Calculated properties

HSE06 ΔSCF on r2SCAN+rVV10 geometries run on low-cristobalite SiO2 (101) facet terminated by single silanols at 4.9/nm², O atom (in C4H10InO3; bonded to 2 O) of the adsorbed product of the step O-InEt2* + O3 → O-InEt(OOOEt)* (earlier: InEt3 binds at O-H and loses Et as C2H6), coverage 0.61 per nm² (remark: not checked against measurements; the product may have lower forms) finished: O 1s core-level shift relative to O bonded to 2 O in gas-phase O3 = -7.11 eV
harmonic transition-state theory on r2SCAN+rVV10//rev-vdW-DF2 run on HI(ads) → H(ads) + I(ads) on Mo(110) at 6.2 nm⁻² Br precoverage, 1.12 nm² cell (remark: the same calculation in rev-vdW-DF2 missed its lab check on clean surfaces' barriers; the saddle is mainly another motion than the bond's breaking) finished: log10(k1/s⁻¹), forward step, T = 200 °C = 12.0, log10(k1/s⁻¹), forward step, T = 300 °C = 12.2, log10(k1/s⁻¹), forward step, T = 400 °C = 12.4, log10 of the reverse rate coefficient in s⁻¹ per surface site at 300 °C, for unit coverages of the reacting species = -8.1
PBE0-D3(BJ)//ωB97X-D3(BJ) run on gas-phase ligand exchange SiH2I2 + SiH2I2 → SiHI3 + SiH3I (remark: not checked against measurements) finished: activation enthalpy at 298 K relative to the separated reactants on the singlet surface = 145.0 kJ mol⁻¹
HISS run on bixbyite indium(III) oxide (Ia-3, cubic), cadmium incorporated on the indium sublattice, on the In site with 6 O neighbours at a mean 2.19 Å, net spin 1 μB at charge 0 and 0 μB at charge -1 (remark: such values missed their lab check) finished: Franck–Condon relaxation energy in charge state 0 after a vertical transition from charge state -1 = 0.64 eV, dimensionless Huang–Rhys coupling constant S for the defect relaxing in charge state 0 from its charge -1 geometry = 14, effective phonon frequency ħΩ for charge state 0 in the 0/-1 configuration coordinate diagram = 37 meV, Franck–Condon relaxation energy in charge state -1 after a vertical transition from charge state 0 = 0.75 eV, dimensionless Huang–Rhys coupling constant S for the defect relaxing in charge state -1 from its charge 0 geometry = 16, effective phonon frequency ħΩ for charge state -1 in the 0/-1 configuration coordinate diagram = 40 meV